First-principles data

We ran rev-vdW-DF2 on COOH(a) → CO(a) + OH(a), HfN(100), Hf/N termination (remark: this method missed its lab check) and found that its reaction barrier measured from the adsorbed reactant is 0.42 eV. When an O atom (bonded to 2 Ga and 1 Zn; to 2 Ga and 2 Zn without the defect; 1.80 Å from the defect) at an O vacancy holding two H (charge +2; as one H on metal and a hydroxyl; the missing O was bonded to 4 Zn; nearest metals Zn at 1.8 Å, Zn at 1.9 Å, Zn at 2.1 Å, Zn at 2.4 Å and Zn at 3.4 Å) in amorphous Ga-Zn oxide (Ga:Zn = 1:2) is calculated with HSE06 on r²SCAN geometries (remark: such values missed their lab check; a learned potential made the glass), the NQCC C_Q for ¹⁷O is -4.73 MHz. When CH3C(CH2)(CH3)N on Si-terminated Mo3Si(110) with 14.8 preadsorbed Si atoms per nm² (1.35 nm² cell) is calculated with rev-vdW-DF2 (remark: the surface itself rearranges; an adsorbed state may be short-lived; the layer has a lower arrangement that the search missed), the nearest-neighbour C_ads–Si_surf distance is 1.94 Å, the nearest-neighbour N_ads–Si_surf distance is 1.75 Å, the max. C-C bond length (adsorbate) is 1.56 Å and the intramolecular C–N bond length of the adsorbed species is 1.51 Å. We ran GGA-PBEsol on CoFe (equiatomic iron-cobalt) (#221) (in shear on (110) along [001], other stresses relaxed) (remark: past the first instability in PBEsol) and found that its strain normal to the shear plane at 21% shear strain is 6.4 %, its strain normal to the shear plane at 24.5% shear strain is 8.0 %, its strain normal to the shear plane at 28% shear strain is 9.6 % and its strain normal to the shear plane at 31.5% shear strain is 11.1 %.